{"compound": "a free-standing (101) film of 8 cation layers cut from polar orthorhombic (Pca21) ZrO2", "system": "polar axis c, at +1.5% biaxial strain, with 1 × (OH⁻ added on the positive face and H⁺ added on the negative face) per 38 Å² cell", "method": "LDA on r2SCAN+rVV10 geometries", "remark": "not checked against measurements; the bare film is only metastable", "H2O adsorption energy per pair of charges placed on the faces, relative to the clean slab (negative if exothermic) [eV]": -2.962}